Calculated properties

the reaction Ir(EtCp)(chd)* → Ir(cyclo[C(CH2CH2)CHCHCHCH])(chd)* + H* on Ir(100) (chd: 1,3-cyclohexadiene) was studied in r2SCAN+rVV10//rev-vdW-DF2 (remark: the same calculation in rev-vdW-DF2 missed its lab check), where its TS energy vs. gas-phase reactant equals -1.50 eV.
Within r2SCAN+rVV10//rev-vdW-DF2, Ru(C2H5)Cp(CO)2* → Ru(CH3CH)Cp(CO)2* + H* on Ru(0001) with 3.1 co-adsorbed C2H5 per nm² (periodic surface cell of 1.59 square nanometres) (remark: the same calculation in rev-vdW-DF2 missed its lab check on clean surfaces' barriers; the barrier may be too high, as the path starts above the reactants' lowest state; any barrier to entering the layer is left out) is found to have a TS energy vs. gas-phase reactant of -2.46 eV.
Within optB88-vdW//rev-vdW-DF2, the reaction Mo(CH2CHCH2)Cp(CO)2* → Mo(cyclo[CCHCHCHCH])(CH2CHCH2)(CO)2* + H* on Mo(110) precovered with 11.4 O per nm² (periodic surface cell of 1.75 square nanometres) (remark: the same calculation in rev-vdW-DF2 missed its lab check on clean surfaces' barriers; the layer has a lower arrangement that the search missed; the layer rearranges into a higher form than its reference, and a lower one may exist) is found to have a TS energy vs. gas-phase reactant of 0.48 eV.
the cleavage reaction N2H4(a) → 2 NH2(a) on the NH-covered Rh(211) facet (9.4 NH per square nanometre) (periodic surface cell of 1.07 square nanometres) was studied in RPBE//rev-vdW-DF2 (remark: the barrier may be too high, as the path starts above the reactants' lowest state; the layer rearranges into a higher form than its reference, and a lower one may exist; any barrier to entering the layer is left out), where its TS energy vs. gas-phase reactant equals 1.09 eV.
Within optB88-vdW//rev-vdW-DF2, the reaction Ni(dmap)2* → Ni(CH3N(CH3)CHCH(CH3)O)(dmap)* + H* on Ni/Si-terminated NiSi(111) precovered with 3.9 CH3 per nm² (1.54 nm² cell, dmap: 1-dimethylamino-2-propoxide) (remark: the same calculation in rev-vdW-DF2 missed its lab check on clean surfaces' barriers; the layer rearranges into a higher form than its reference, and a lower one may exist) is found to have a TS energy vs. gas-phase reactant of -0.70 eV.